Relaxed structures from a DFT study of the etch step (*Ge)2(*GeH)Si(OH) + HF(g) + HF(g) → (*Ge)(*GeH)SiF(OH) + *GeH + HF(g) (HF breaking the Si-Ge back bond, with a second HF as the proton's relay) on Si0.5Ge0.5(100), with OH on each dimer's Si and H on its Ge, on alternate sides of the row

They can include metastable forms, forms that only their symmetry keeps from distorting, and reference structures, such as a clean host or a free molecule. Many lattices were held, and may come from another functional. Learned potentials proposed many of the starting structures, and made any amorphous part.

A slab (2 F, 28 Ge, 26 H, 4 O and 28 Si atoms), relaxed in r2SCAN+rVV10 with the first 32 atoms held:
88
Lattice="11.0667 0 0 0 11.0667 0 0 0 27.5" pbc="T T F"
H 3.598 0.842 6.015
H 9.121 0.841 6.005
H 4.704 1.916 6.021
H 10.257 1.954 6.036
H 0.807 3.582 6.037
H 6.372 3.599 6.017
H 1.93 4.685 6.029
H 7.483 4.721 6.046
H 9.133 6.326 6.044
H 3.584 6.371 6
H 4.724 7.489 6.036
H 10.237 7.505 6.044
H 0.831 9.102 6.049
H 6.342 9.119 6.042
H 1.928 10.234 6.017
H 7.467 10.225 6.018
Ge 2.767 0 6.959
Ge 8.3 0 6.959
Si 0 2.767 6.959
Ge 5.533 2.767 6.959
Ge 2.767 5.533 6.959
Si 8.3 5.533 6.959
Si 0 8.3 6.959
Si 5.533 8.3 6.959
Si 1.383 1.383 8.343
Ge 6.917 1.383 8.343
Si 4.15 4.15 8.343
Ge 9.683 4.15 8.343
Si 1.383 6.917 8.343
Si 6.917 6.917 8.343
Ge 4.15 9.683 8.343
Ge 9.683 9.683 8.343
Si 2.721 2.81 9.675
Si 0.048 5.519 9.706
Ge 5.536 5.528 9.723
Ge 2.755 8.276 9.746
Si 8.253 8.304 9.691
Si 5.547 11.049 9.719
Ge 0.004 0.042 9.763
Ge 8.337 2.739 9.791
Ge 4.111 1.384 10.994
Ge 9.66 6.906 11.001
Si 1.36 4.13 11.132
Si 6.938 4.161 11.068
Si 1.4 9.698 11.067
Si 9.726 1.398 11.231
Ge 4.161 6.909 11.224
Ge 6.902 9.669 11.175
Ge 5.537 2.773 12.378
Si 8.271 5.545 12.375
Ge 11.05 8.334 12.388
Si 2.766 11.05 12.373
Si 0.046 2.762 12.581
Ge 2.72 5.485 12.621
Si 5.532 8.297 12.64
Ge 8.351 11.063 12.633
Si 1.455 1.286 13.834
Si 4.079 9.749 13.838
Ge 6.848 1.431 13.939
Ge 9.638 4.229 13.856
Si 6.968 6.84 13.859
Ge 1.311 7.003 13.948
Si 9.78 9.631 13.938
Ge 4.212 4.072 13.961
Si 5.031 0.401 15.106
Ge 3.297 2.131 15.137
Si 6.025 5.096 15.147
Si 10.505 6.088 15.088
Ge 8.768 7.81 15.127
Si 0.486 10.631 15.13
Ge 7.763 3.344 15.168
Ge 2.258 8.903 15.163
H 2.944 2.396 16.617
H 8.188 2.999 16.621
H 8.377 8.138 16.582
H 2.682 8.525 16.599
O 5.39 10.892 16.617
O 0.066 0.025 16.653
O 5.636 5.57 16.685
O 10.931 5.679 16.69
H 0.253 0.94 16.915
H 1.204 5.215 17.015
H 4.746 5.37 16.992
H 10.32 5.071 17.13
H 5.902 0.391 17.204
F 2.023 4.7 17.237
F 0.356 2.783 17.272
H 1.134 3.333 17.281

A slab (2 F, 28 Ge, 26 H, 4 O and 28 Si atoms), relaxed in r2SCAN+rVV10 with the first 32 atoms held:
88
Lattice="11.0667 0 0 0 11.0667 0 0 0 27.5" pbc="T T F"
H 3.598 0.842 6.015
H 9.121 0.841 6.005
H 4.704 1.916 6.021
H 10.257 1.954 6.036
H 0.807 3.582 6.037
H 6.372 3.599 6.017
H 1.93 4.685 6.029
H 7.483 4.721 6.046
H 9.133 6.326 6.044
H 3.584 6.371 6
H 4.724 7.489 6.036
H 10.237 7.505 6.044
H 0.831 9.102 6.049
H 6.342 9.119 6.042
H 1.928 10.234 6.017
H 7.467 10.225 6.018
Ge 2.767 0 6.959
Ge 8.3 0 6.959
Si 0 2.767 6.959
Ge 5.533 2.767 6.959
Ge 2.767 5.533 6.959
Si 8.3 5.533 6.959
Si 0 8.3 6.959
Si 5.533 8.3 6.959
Si 1.383 1.383 8.343
Ge 6.917 1.383 8.343
Si 4.15 4.15 8.343
Ge 9.683 4.15 8.343
Si 1.383 6.917 8.343
Si 6.917 6.917 8.343
Ge 4.15 9.683 8.343
Ge 9.683 9.683 8.343
Si 2.72 2.813 9.674
Si 0.051 5.521 9.706
Ge 5.536 5.526 9.717
Ge 2.749 8.276 9.748
Si 8.254 8.306 9.69
Si 5.549 11.05 9.719
Ge 0 0.042 9.766
Ge 8.338 2.736 9.795
Ge 4.113 1.39 10.987
Ge 9.654 6.897 10.997
Si 1.356 4.13 11.135
Si 6.925 4.155 11.062
Si 1.396 9.698 11.075
Si 9.73 1.397 11.242
Ge 4.164 6.91 11.218
Ge 6.908 9.67 11.177
Ge 5.534 2.77 12.384
Si 8.248 5.548 12.359
Ge 11.017 8.334 12.403
Si 2.766 11.062 12.364
Si 0.054 2.767 12.589
Ge 2.774 5.428 12.626
Si 5.526 8.303 12.637
Ge 8.36 11.048 12.65
Si 1.476 1.304 13.824
Ge 9.594 4.209 13.809
Si 6.952 6.84 13.846
Ge 1.522 7.155 13.83
Si 4.106 9.794 13.827
Ge 6.842 1.416 13.934
Ge 4.23 4.043 14.008
Si 9.788 9.622 13.987
H 0.546 6.456 15.019
Si 5.029 0.427 15.129
Si 6.051 5.08 15.149
Ge 3.278 2.141 15.186
Ge 7.762 3.31 15.155
Ge 8.704 7.828 15.174
Ge 2.303 9.008 15.207
Si 0.483 10.699 15.155
F 1.28 4.213 15.337
Si 10.154 5.879 15.39
H 0.73 3.522 15.971
O 0.09 0.191 16.637
H 2.885 2.429 16.645
H 8.205 2.965 16.592
H 8.208 8.229 16.579
H 2.74 8.51 16.597
O 5.405 10.86 16.613
H 0.066 1.175 16.734
F 0.001 2.865 16.658
O 5.579 5.515 16.672
O 10.186 5.383 16.932
H 10.475 4.446 17.052
H 6.223 5.959 17.232
H 5.767 0.389 17.276

A slab (2 F, 28 Ge, 26 H, 4 O and 28 Si atoms), relaxed in r2SCAN+rVV10 with the first 32 atoms held:
88
Lattice="11.0667 0 0 0 11.0667 0 0 0 27.5" pbc="T T F"
H 3.598 0.842 6.015
H 9.121 0.841 6.005
H 4.704 1.916 6.021
H 10.257 1.954 6.036
H 0.807 3.582 6.037
H 6.372 3.599 6.017
H 1.93 4.685 6.029
H 7.483 4.721 6.046
H 9.133 6.326 6.044
H 3.584 6.371 6
H 4.724 7.489 6.036
H 10.237 7.505 6.044
H 0.831 9.102 6.049
H 6.342 9.119 6.042
H 1.928 10.234 6.017
H 7.467 10.225 6.018
Ge 2.767 0 6.959
Ge 8.3 0 6.959
Si 0 2.767 6.959
Ge 5.533 2.767 6.959
Ge 2.767 5.533 6.959
Si 8.3 5.533 6.959
Si 0 8.3 6.959
Si 5.533 8.3 6.959
Si 1.383 1.383 8.343
Ge 6.917 1.383 8.343
Si 4.15 4.15 8.343
Ge 9.683 4.15 8.343
Si 1.383 6.917 8.343
Si 6.917 6.917 8.343
Ge 4.15 9.683 8.343
Ge 9.683 9.683 8.343
Si 2.711 2.808 9.671
Si 0.05 5.512 9.707
Ge 5.564 5.516 9.723
Ge 2.752 8.279 9.741
Si 8.255 8.289 9.687
Si 5.546 11.049 9.718
Ge 11.06 0.067 9.768
Ge 8.333 2.745 9.802
Ge 4.104 1.391 10.984
Ge 9.653 6.881 11.003
Si 1.393 9.718 11.048
Si 1.357 4.126 11.139
Si 6.956 4.162 11.112
Ge 4.188 6.908 11.184
Ge 6.903 9.652 11.159
Si 9.719 1.426 11.263
Ge 11.039 8.339 12.339
Ge 5.508 2.778 12.383
Si 8.3 5.543 12.444
Si 2.758 11.057 12.365
Si 0.036 2.801 12.646
Ge 2.783 5.466 12.561
Si 5.522 8.293 12.629
Ge 8.341 11.038 12.617
Si 1.443 1.277 13.837
Ge 1.403 7.041 13.773
Si 4.056 9.737 13.83
Ge 6.769 1.341 13.889
Si 6.937 6.836 13.865
Si 9.781 9.604 13.914
Ge 4.189 4.068 13.993
Ge 9.594 4.222 14.017
H 0.374 6.162 14.516
Si 4.966 0.384 15.117
Ge 7.66 3.21 15.115
Ge 2.253 8.856 15.135
Si 0.49 10.583 15.096
Ge 3.249 2.142 15.164
Si 6.023 5.053 15.16
Ge 8.635 7.933 15.182
Si 9.766 5.893 15.825
F 2.552 5.364 16.312
H 1.67 5.601 16.52
H 8.046 8.501 16.492
H 2.823 2.454 16.617
H 8.031 2.812 16.58
H 2.662 8.449 16.564
O 5.354 10.888 16.628
O 11.063 11.01 16.623
O 5.688 5.48 16.717
F 0.053 5.957 16.749
O 8.661 5.458 16.993
H 0.655 0.366 17.183
H 5.857 0.411 17.198
H 6.481 5.766 17.191
H 8.73 4.565 17.355

A slab (2 F, 28 Ge, 26 H, 4 O and 28 Si atoms), relaxed in r2SCAN+rVV10 with the first 32 atoms held:
88
Lattice="11.0667 0 0 0 11.0667 0 0 0 27.5" pbc="T T F"
H 3.598 0.842 6.015
H 9.121 0.841 6.005
H 4.704 1.916 6.021
H 10.257 1.954 6.036
H 0.807 3.582 6.037
H 6.372 3.599 6.017
H 1.93 4.685 6.029
H 7.483 4.721 6.046
H 9.133 6.326 6.044
H 3.584 6.371 6
H 4.724 7.489 6.036
H 10.237 7.505 6.044
H 0.831 9.102 6.049
H 6.342 9.119 6.042
H 1.928 10.234 6.017
H 7.467 10.225 6.018
Ge 2.767 0 6.959
Ge 8.3 0 6.959
Si 0 2.767 6.959
Ge 5.533 2.767 6.959
Ge 2.767 5.533 6.959
Si 8.3 5.533 6.959
Si 0 8.3 6.959
Si 5.533 8.3 6.959
Si 1.383 1.383 8.343
Ge 6.917 1.383 8.343
Si 4.15 4.15 8.343
Ge 9.683 4.15 8.343
Si 1.383 6.917 8.343
Si 6.917 6.917 8.343
Ge 4.15 9.683 8.343
Ge 9.683 9.683 8.343
Si 2.72 2.811 9.675
Si 0.046 5.52 9.708
Ge 5.535 5.529 9.724
Ge 2.755 8.276 9.745
Si 8.253 8.304 9.692
Si 5.546 11.049 9.717
Ge 0.004 0.043 9.764
Ge 8.336 2.74 9.79
Ge 4.113 1.386 10.991
Ge 9.658 6.905 11.005
Si 1.362 4.135 11.133
Si 6.937 4.16 11.069
Si 1.4 9.697 11.067
Si 9.726 1.402 11.229
Ge 4.159 6.909 11.224
Ge 6.901 9.668 11.174
Ge 5.535 2.775 12.377
Si 8.268 5.543 12.38
Ge 11.054 8.329 12.391
Si 2.771 11.048 12.368
Ge 8.348 0.002 12.627
Si 0.046 2.768 12.579
Ge 2.722 5.487 12.627
Si 5.531 8.294 12.64
Si 1.462 1.293 13.822
Si 4.081 9.749 13.84
Ge 6.848 1.434 13.936
Ge 9.63 4.221 13.865
Si 6.96 6.835 13.862
Si 9.776 9.638 13.928
Ge 4.219 4.078 13.963
Ge 1.304 6.993 13.961
Si 5.031 0.404 15.104
Ge 3.301 2.134 15.131
Si 10.474 6.089 15.09
Ge 8.758 7.825 15.116
Si 0.486 10.637 15.103
Ge 7.762 3.336 15.181
Si 6.029 5.091 15.169
Ge 2.254 8.903 15.158
O 0.025 0.054 16.621
H 2.933 2.39 16.609
H 8.189 2.973 16.625
H 8.38 8.146 16.578
H 2.661 8.548 16.606
O 5.386 10.906 16.621
O 5.641 5.534 16.704
O 10.729 5.614 16.715
H 0.453 0.844 16.97
H 4.716 5.404 16.965
H 0.327 4.393 17.067
F 2.876 5.203 17.111
H 5.878 0.424 17.205
H 2.258 4.481 17.199
F 0.919 3.624 17.291
H 10.984 6.326 17.315

A slab (2 F, 28 Ge, 26 H, 4 O and 28 Si atoms), relaxed in r2SCAN+rVV10 with the first 32 atoms held:
88
Lattice="11.0667 0 0 0 11.0667 0 0 0 27.5" pbc="T T F"
H 3.598 0.842 6.015
H 9.121 0.841 6.005
H 4.704 1.916 6.021
H 10.257 1.954 6.036
H 0.807 3.582 6.037
H 6.372 3.599 6.017
H 1.93 4.685 6.029
H 7.483 4.721 6.046
H 9.133 6.326 6.044
H 3.584 6.371 6
H 4.724 7.489 6.036
H 10.237 7.505 6.044
H 0.831 9.102 6.049
H 6.342 9.119 6.042
H 1.928 10.234 6.017
H 7.467 10.225 6.018
Ge 2.767 0 6.959
Ge 8.3 0 6.959
Si 0 2.767 6.959
Ge 5.533 2.767 6.959
Ge 2.767 5.533 6.959
Si 8.3 5.533 6.959
Si 0 8.3 6.959
Si 5.533 8.3 6.959
Si 1.383 1.383 8.343
Ge 6.917 1.383 8.343
Si 4.15 4.15 8.343
Ge 9.683 4.15 8.343
Si 1.383 6.917 8.343
Si 6.917 6.917 8.343
Ge 4.15 9.683 8.343
Ge 9.683 9.683 8.343
Si 2.72 2.81 9.675
Si 0.047 5.518 9.707
Ge 5.537 5.529 9.724
Ge 2.755 8.277 9.745
Si 8.253 8.304 9.691
Si 5.546 11.049 9.718
Ge 0.004 0.044 9.762
Ge 8.337 2.739 9.791
Ge 4.111 1.385 10.993
Ge 9.659 6.904 11.001
Si 1.359 4.129 11.134
Si 6.94 4.162 11.07
Si 1.401 9.701 11.064
Si 9.728 1.402 11.231
Ge 4.161 6.91 11.222
Ge 6.902 9.668 11.174
Ge 5.536 2.775 12.376
Si 8.275 5.542 12.382
Ge 11.049 8.336 12.38
Si 2.767 11.051 12.373
Si 0.045 2.764 12.588
Ge 2.72 5.485 12.618
Si 5.531 8.295 12.639
Ge 8.351 11.065 12.627
Si 1.456 1.285 13.836
Si 4.08 9.749 13.838
Ge 6.849 1.433 13.934
Ge 9.641 4.228 13.875
Si 6.964 6.838 13.858
Ge 1.31 7.006 13.938
Si 9.779 9.633 13.929
Ge 4.208 4.07 13.959
Si 5.036 0.4 15.103
Ge 3.3 2.128 15.138
Si 6.023 5.09 15.147
Si 10.504 6.105 15.087
Ge 8.761 7.817 15.118
Si 0.485 10.627 15.125
Ge 7.761 3.339 15.176
Ge 2.256 8.9 15.159
H 2.951 2.394 16.619
H 8.178 2.985 16.628
H 8.38 8.145 16.577
H 2.675 8.519 16.596
O 5.405 10.896 16.614
O 0.068 0.014 16.651
O 5.638 5.553 16.689
O 10.946 5.762 16.702
H 0.222 0.94 16.892
H 1.185 5.217 17.005
H 4.74 5.372 16.987
F 0.307 2.778 17.12
H 5.94 0.39 17.183
H 1.084 3.327 17.167
F 1.991 4.669 17.197
H 10.283 5.291 17.223

A slab (2 F, 28 Ge, 26 H, 4 O and 28 Si atoms), relaxed in r2SCAN+rVV10 with the first 32 atoms held:
88
Lattice="11.0667 0 0 0 11.0667 0 0 0 27.5" pbc="T T F"
H 3.598 0.842 6.015
H 9.121 0.841 6.005
H 4.704 1.916 6.021
H 10.257 1.954 6.036
H 0.807 3.582 6.037
H 6.372 3.599 6.017
H 1.93 4.685 6.029
H 7.483 4.721 6.046
H 9.133 6.326 6.044
H 3.584 6.371 6
H 4.724 7.489 6.036
H 10.237 7.505 6.044
H 0.831 9.102 6.049
H 6.342 9.119 6.042
H 1.928 10.234 6.017
H 7.467 10.225 6.018
Ge 2.767 0 6.959
Ge 8.3 0 6.959
Si 0 2.767 6.959
Ge 5.533 2.767 6.959
Ge 2.767 5.533 6.959
Si 8.3 5.533 6.959
Si 0 8.3 6.959
Si 5.533 8.3 6.959
Si 1.383 1.383 8.343
Ge 6.917 1.383 8.343
Si 4.15 4.15 8.343
Ge 9.683 4.15 8.343
Si 1.383 6.917 8.343
Si 6.917 6.917 8.343
Ge 4.15 9.683 8.343
Ge 9.683 9.683 8.343
Si 2.721 2.81 9.675
Si 0.047 5.519 9.706
Ge 5.536 5.529 9.723
Ge 2.755 8.277 9.745
Si 8.253 8.304 9.691
Si 5.547 11.049 9.718
Ge 0.004 0.042 9.762
Ge 8.336 2.739 9.791
Ge 4.112 1.386 10.994
Ge 9.66 6.905 11
Si 1.36 4.132 11.132
Si 6.938 4.161 11.068
Si 1.4 9.7 11.066
Si 9.725 1.398 11.23
Ge 4.161 6.91 11.223
Ge 6.903 9.669 11.175
Ge 5.537 2.775 12.378
Si 8.27 5.544 12.376
Ge 11.049 8.335 12.385
Si 2.769 11.05 12.372
Si 0.044 2.764 12.579
Ge 2.719 5.489 12.619
Si 5.533 8.296 12.641
Ge 8.352 11.063 12.634
Si 1.456 1.289 13.828
Si 4.081 9.749 13.84
Ge 6.849 1.432 13.938
Ge 9.636 4.228 13.858
Si 6.967 6.839 13.859
Ge 1.308 7.005 13.945
Si 9.779 9.629 13.936
Ge 4.209 4.074 13.958
Si 5.032 0.403 15.106
Ge 3.299 2.131 15.132
Si 6.02 5.095 15.149
Si 10.506 6.086 15.089
Ge 8.767 7.808 15.127
Si 0.483 10.637 15.122
Ge 7.76 3.345 15.171
Ge 2.254 8.906 15.161
O 0.044 0.045 16.637
H 2.95 2.393 16.614
H 8.179 3.001 16.626
H 8.378 8.14 16.582
H 2.672 8.532 16.6
O 5.387 10.911 16.624
O 5.624 5.559 16.688
O 10.947 5.669 16.684
H 0.27 0.947 16.907
H 1.257 5.254 16.96
H 4.71 5.421 16.961
F 2.097 4.759 17.138
H 10.391 4.992 17.096
H 5.913 0.412 17.194
H 1.203 3.366 17.236
F 0.415 2.835 17.267

A slab (1 F, 28 Ge, 25 H, 4 O and 28 Si atoms), relaxed in r2SCAN+rVV10 with the first 32 atoms held:
86
Lattice="11.0667 0 0 0 11.0667 0 0 0 27.5" pbc="T T F"
H 3.598 0.842 6.015
H 9.121 0.841 6.005
H 4.704 1.916 6.021
H 10.257 1.954 6.036
H 0.807 3.582 6.037
H 6.372 3.599 6.017
H 1.93 4.685 6.029
H 7.483 4.721 6.046
H 9.133 6.326 6.044
H 3.584 6.371 6
H 4.724 7.489 6.036
H 10.237 7.505 6.044
H 0.831 9.102 6.049
H 6.342 9.119 6.042
H 1.928 10.234 6.017
H 7.467 10.225 6.018
Ge 2.767 0 6.959
Ge 8.3 0 6.959
Si 0 2.767 6.959
Ge 5.533 2.767 6.959
Ge 2.767 5.533 6.959
Si 8.3 5.533 6.959
Si 0 8.3 6.959
Si 5.533 8.3 6.959
Si 1.383 1.383 8.343
Ge 6.917 1.383 8.343
Si 4.15 4.15 8.343
Ge 9.683 4.15 8.343
Si 1.383 6.917 8.343
Si 6.917 6.917 8.343
Ge 4.15 9.683 8.343
Ge 9.683 9.683 8.343
Si 2.723 2.821 9.674
Si 0.057 5.513 9.705
Ge 5.514 5.541 9.734
Si 8.267 8.301 9.687
Si 5.546 11.052 9.717
Ge 0.014 0.015 9.757
Ge 8.326 2.749 9.784
Ge 2.749 8.278 9.756
Ge 4.113 1.399 10.987
Ge 9.684 6.907 10.996
Si 1.364 4.133 11.145
Si 6.925 4.173 11.065
Si 1.395 9.68 11.102
Si 9.717 1.373 11.177
Ge 6.911 9.666 11.158
Ge 4.127 6.913 11.263
Si 8.292 5.547 12.348
Ge 5.525 2.796 12.383
Ge 11.046 8.303 12.444
Si 2.776 11.065 12.368
Si 0.044 2.701 12.512
Ge 8.337 0.022 12.608
Si 5.557 8.3 12.63
Ge 2.674 5.495 12.704
Ge 9.608 4.119 13.731
Si 1.466 1.307 13.832
Si 7.006 6.837 13.837
Si 4.15 9.806 13.805
Ge 6.852 1.464 13.937
Si 9.767 9.679 13.911
Ge 4.223 4.091 13.992
Ge 1.269 7.026 14.099
H 10.561 5.074 14.468
Si 5.039 0.454 15.116
Si 6.073 5.1 15.141
Ge 2.345 8.973 15.097
Si 0.521 10.632 15.093
Ge 3.277 2.172 15.169
Ge 7.806 3.343 15.172
Ge 8.641 7.979 15.176
Si 10.672 6.887 15.896
H 7.992 8.545 16.466
O 0.135 0.021 16.638
H 2.843 2.497 16.616
H 8.249 2.984 16.608
H 2.771 8.683 16.563
O 5.421 10.922 16.616
F 10.565 5.523 16.74
O 5.61 5.554 16.667
O 0.039 8.019 17.038
H 6.182 6.177 17.128
H 5.83 0.466 17.236
H 10.914 10.338 17.176
H 0.899 7.902 17.461

A slab (1 F, 28 Ge, 25 H, 4 O and 28 Si atoms), relaxed in r2SCAN+rVV10 with the first 32 atoms held:
86
Lattice="11.0667 0 0 0 11.0667 0 0 0 27.5" pbc="T T F"
H 3.598 0.842 6.015
H 9.121 0.841 6.005
H 4.704 1.916 6.021
H 10.257 1.954 6.036
H 0.807 3.582 6.037
H 6.372 3.599 6.017
H 1.93 4.685 6.029
H 7.483 4.721 6.046
H 9.133 6.326 6.044
H 3.584 6.371 6
H 4.724 7.489 6.036
H 10.237 7.505 6.044
H 0.831 9.102 6.049
H 6.342 9.119 6.042
H 1.928 10.234 6.017
H 7.467 10.225 6.018
Ge 2.767 0 6.959
Ge 8.3 0 6.959
Si 0 2.767 6.959
Ge 5.533 2.767 6.959
Ge 2.767 5.533 6.959
Si 8.3 5.533 6.959
Si 0 8.3 6.959
Si 5.533 8.3 6.959
Si 1.383 1.383 8.343
Ge 6.917 1.383 8.343
Si 4.15 4.15 8.343
Ge 9.683 4.15 8.343
Si 1.383 6.917 8.343
Si 6.917 6.917 8.343
Ge 4.15 9.683 8.343
Ge 9.683 9.683 8.343
Si 2.722 2.823 9.673
Si 0.057 5.514 9.705
Ge 5.514 5.539 9.737
Si 8.268 8.3 9.687
Si 5.547 11.051 9.717
Ge 0.013 0.013 9.756
Ge 8.325 2.751 9.784
Ge 2.751 8.276 9.756
Ge 4.113 1.401 10.983
Ge 9.683 6.907 10.998
Si 1.364 4.136 11.146
Si 6.926 4.174 11.07
Si 1.393 9.676 11.1
Si 9.715 1.372 11.173
Ge 6.912 9.664 11.158
Ge 4.124 6.909 11.266
Ge 5.522 2.796 12.387
Si 8.291 5.55 12.355
Ge 11.05 8.295 12.446
Si 2.777 11.064 12.357
Si 0.038 2.703 12.505
Ge 8.336 0.023 12.608
Si 5.56 8.294 12.628
Ge 2.664 5.5 12.714
Ge 9.617 4.125 13.733
Si 1.469 1.312 13.819
Si 7.011 6.84 13.849
Si 4.15 9.807 13.79
Ge 6.851 1.461 13.941
Si 9.757 9.665 13.906
Ge 4.231 4.107 13.998
Ge 1.246 7.021 14.124
H 10.58 5.059 14.477
Si 0.531 10.606 15.047
Si 5.036 0.446 15.112
Ge 2.365 8.956 15.093
Ge 3.284 2.174 15.156
Ge 7.822 3.331 15.175
Si 6.107 5.086 15.161
Ge 8.641 7.98 15.198
Si 10.682 6.933 15.975
H 7.97 8.595 16.45
H 2.835 2.476 16.608
H 8.259 2.976 16.613
H 2.785 8.714 16.56
O 0.044 10.873 16.631
O 5.388 10.912 16.618
O 5.831 5.472 16.747
F 10.569 5.537 16.747
H 5.284 6.242 16.932
H 11.06 8.882 17.125
H 0.637 0.329 17.183
H 5.893 0.411 17.21
O 0.123 7.923 17.177

A slab (1 F, 28 Ge, 25 H, 4 O and 28 Si atoms), relaxed in r2SCAN+rVV10 with the first 32 atoms held:
86
Lattice="11.0667 0 0 0 11.0667 0 0 0 27.5" pbc="T T F"
H 3.598 0.842 6.015
H 9.121 0.841 6.005
H 4.704 1.916 6.021
H 10.257 1.954 6.036
H 0.807 3.582 6.037
H 6.372 3.599 6.017
H 1.93 4.685 6.029
H 7.483 4.721 6.046
H 9.133 6.326 6.044
H 3.584 6.371 6
H 4.724 7.489 6.036
H 10.237 7.505 6.044
H 0.831 9.102 6.049
H 6.342 9.119 6.042
H 1.928 10.234 6.017
H 7.467 10.225 6.018
Ge 2.767 0 6.959
Ge 8.3 0 6.959
Si 0 2.767 6.959
Ge 5.533 2.767 6.959
Ge 2.767 5.533 6.959
Si 8.3 5.533 6.959
Si 0 8.3 6.959
Si 5.533 8.3 6.959
Si 1.383 1.383 8.343
Ge 6.917 1.383 8.343
Si 4.15 4.15 8.343
Ge 9.683 4.15 8.343
Si 1.383 6.917 8.343
Si 6.917 6.917 8.343
Ge 4.15 9.683 8.343
Ge 9.683 9.683 8.343
Si 2.709 2.808 9.672
Si 0.05 5.512 9.706
Ge 5.566 5.516 9.72
Ge 2.752 8.28 9.74
Si 8.257 8.287 9.689
Si 5.547 11.047 9.718
Ge 11.058 0.068 9.769
Ge 8.333 2.745 9.801
Ge 4.101 1.385 10.981
Ge 9.653 6.877 11.006
Si 1.389 9.714 11.05
Si 1.353 4.124 11.14
Si 6.957 4.164 11.109
Ge 4.194 6.914 11.179
Ge 6.907 9.652 11.161
Si 9.72 1.429 11.264
Ge 11.039 8.332 12.346
Ge 5.512 2.77 12.373
Si 8.298 5.54 12.446
Si 2.755 11.053 12.365
Ge 2.783 5.475 12.545
Si 5.524 8.295 12.632
Ge 8.347 11.034 12.618
Si 0.027 2.807 12.652
Si 1.436 1.276 13.832
Ge 1.401 7.028 13.781
Si 4.052 9.737 13.834
Ge 6.771 1.339 13.885
Si 6.941 6.838 13.867
Si 9.778 9.595 13.919
Ge 4.192 4.07 13.968
Ge 9.589 4.23 14.027
H 0.409 6.118 14.519
Si 4.966 0.389 15.113
Ge 3.246 2.147 15.147
Ge 7.658 3.204 15.118
Si 6.022 5.047 15.146
Ge 2.248 8.852 15.136
Si 0.487 10.581 15.094
Ge 8.641 7.92 15.194
Si 9.766 5.879 15.857
H 8.032 8.501 16.491
H 2.82 2.48 16.599
H 8.013 2.796 16.581
H 2.659 8.454 16.567
O 5.353 10.908 16.629
O 11.06 11.013 16.619
O 5.631 5.47 16.694
F 0.051 5.904 16.727
O 8.626 5.452 16.996
H 0.648 0.377 17.177
H 5.889 0.422 17.177
H 6.404 5.765 17.196
H 8.751 4.602 17.435
